PBE predicts that wurtzite boron monophosphide (-1% biaxial strain in the (0001) plane) has an energy difference ΔE with respect to the unstrained lattice of 3.464 meV per atom and an average of the two in-plane principal stresses (tension taken as positive) of -4.759 GPa.
CHGNet 0.3.0 (machine-learned potential) predicts that monoclinic Al₁₂As₉SbP₂ [Pm] (+2.4% biaxial strain in the (010) plane, other dimensions held) has an energy difference ΔE with respect to the unstrained lattice of 10.10 meV per atom and an average of the two in-plane principal stresses (tension taken as positive) of 2.789 GPa.
MACE-MPA-0 (machine-learned potential) gives tetragonal Ni₄LuP₂ [P4₂/mnm] (+1.5% biaxial strain in the (100) plane) an energy difference ΔE with respect to the unstrained lattice of 4.262 meV per atom and an average of the two in-plane principal stresses (tension taken as positive) of 3.504 GPa.
PET-MAD-S 1.6 (machine-learned potential) gives β-Li2TiO3 [C2/c] (-1% biaxial strain in the (100) plane) an energy difference ΔE with respect to the unstrained lattice of 1.131 meV per atom and an average of the two in-plane principal stresses (tension taken as positive) of -2.147 GPa.
PBE+D3(BJ) predicts that rock-salt BaSe [Fm-3m] (+1.5% biaxial strain in the (001) plane, other dimensions held) has an energy difference ΔE with respect to the unstrained lattice of 4.947 meV per atom and an average of the two in-plane principal stresses (tension taken as positive) of 1.407 GPa.
SevenNet-l3i5 (machine-learned potential) predicts that tetragonal hafnium zirconate (HfZrO₄) [I4₁/a] (+3% biaxial strain in the (001) plane) has an energy difference ΔE with respect to the unstrained lattice of 33.48 meV per atom and an average of the two in-plane principal stresses (tension taken as positive) of 14.66 GPa.
PBE+D4 predicts that monoclinic GaBiO₃ [C2/m] (+1.6% uniaxial strain along [001]) has an energy difference ΔE with respect to the unstrained lattice of 1.276 meV per atom and a uniaxial stress (tension positive) of 2.044 GPa.
PET-OMat-S+D3(BJ) (machine-learned potential) predicts that perovskite rubidium trifluoromanganate [Pm3̄m] (-3% biaxial strain in the (001) plane) has an energy difference ΔE with respect to the unstrained lattice of 11.94 meV per atom and an average of the two in-plane principal stresses (tension taken as positive) of -4.334 GPa.
PBEsol predicts that cubic Co₇Ti₄Ge₆ [Im3̄m] (+1% uniaxial strain along [111]) has an energy difference ΔE with respect to the unstrained lattice of 1.182 meV per atom and a uniaxial stress (tension positive) of 2.989 GPa.
r2SCAN gives orthorhombic SnSi₃Ge₄ [Amm2] (+1.2% biaxial strain in the (001) plane) an energy difference ΔE with respect to the unstrained lattice of 2.693 meV per atom and an average of the two in-plane principal stresses (tension taken as positive) of 1.645 GPa.
SevenNet-0 (machine-learned potential) predicts that rhombohedral Al₃In₂Sc₂N₇ [R3m] (+3% biaxial strain in the (0001) plane) has an energy difference ΔE with respect to the unstrained lattice of 22.63 meV per atom and an average of the two in-plane principal stresses (tension taken as positive) of 10.90 GPa.
PBEsol gives orthorhombic SnGeO₄ [Cmmm] (+1% biaxial strain in the (001) plane, other dimensions held) an energy difference ΔE with respect to the unstrained lattice of 2.505 meV per atom and an average of the two in-plane principal stresses (tension taken as positive) of 4.113 GPa.
Stillinger-Weber (force field) gives trigonal Cd₄S₃Te [P3m1] (-3.6% biaxial strain in the (0001) plane) an energy difference ΔE with respect to the unstrained lattice of 29.37 meV per atom and an average of the two in-plane principal stresses (tension taken as positive) of -5.287 GPa.
MACE-MPA-0 (machine-learned potential) predicts that cubic Cu₄ICl₃ [P4̄3m] (-3% biaxial strain in the (111) plane) has an energy difference ΔE with respect to the unstrained lattice of 7.370 meV per atom and an average of the two in-plane principal stresses (tension taken as positive) of -1.746 GPa.
GFN1-xTB (tight binding) gives monoclinic Ge₃Si [C2/m] (+1.6% biaxial strain in the (100) plane) an energy difference ΔE with respect to the unstrained lattice of 5.338 meV per atom and an average of the two in-plane principal stresses (tension taken as positive) of 2.193 GPa.
revPBE+D3(BJ) predicts that trigonal Al₂GaAs₃ [P3m1] (+1% biaxial strain in the (0001) plane) has an energy difference ΔE with respect to the unstrained lattice of 2.226 meV per atom and an average of the two in-plane principal stresses (tension taken as positive) of 1.611 GPa.
r2SCAN+rVV10 gives rhombohedral Sb₂SSeTe [R3m] (-0.75% biaxial strain in the (0001) plane) an energy difference ΔE with respect to the unstrained lattice of 0.981 meV per atom and an average of the two in-plane principal stresses (tension taken as positive) of -0.733 GPa.
GFN1-xTB (tight binding) gives rock-salt TiN [Fm-3m] (+2% biaxial strain in the (110) plane) an energy difference ΔE with respect to the unstrained lattice of 9.246 meV per atom and an average of the two in-plane principal stresses (tension taken as positive) of 7.515 GPa.
PBEsol gives tetragonal Zr₂TaN₃ [I4/mmm] (+4.5% uniaxial strain along [100]) (remark: doubtful) an energy difference ΔE with respect to the unstrained lattice of 20.32 meV per atom.
PBE gives α-trigermanium tetranitride (-1% uniaxial strain along [0001]) an energy difference ΔE with respect to the unstrained lattice of 1.128 meV per atom and a uniaxial stress (tension positive) of -2.703 GPa.
PET-OMat-S (machine-learned potential) predicts that orthorhombic IrWO₄ [Cmmm] (-2.4% uniaxial strain along [010], other dimensions held) (remark: doubtful: it relaxed to a cell whose proportions differ from the given one's by over 8%) has an energy difference ΔE with respect to the unstrained lattice of 9.996 meV per atom and a uniaxial stress (tension positive) of -11.84 GPa.
PBE+D3(BJ) gives trigonal Sn₂TiS₆ [P3̄m1] (+1.2% biaxial strain in the (0001) plane) an energy difference ΔE with respect to the unstrained lattice of 2.752 meV per atom and an average of the two in-plane principal stresses (tension taken as positive) of 1.797 GPa.
PBE predicts that hexagonal Zn₁₀CdCa [P6/mmm] (+1.2% uniaxial strain along [11-20]) (remark: doubtful) has an energy difference ΔE with respect to the unstrained lattice of 0.058 meV per atom.
Tersoff (force field) gives monoclinic Ge₃Si₇ [Cm] (-2% biaxial strain in the (100) plane) an energy difference ΔE with respect to the unstrained lattice of 10.04 meV per atom and an average of the two in-plane principal stresses (tension taken as positive) of -3.959 GPa.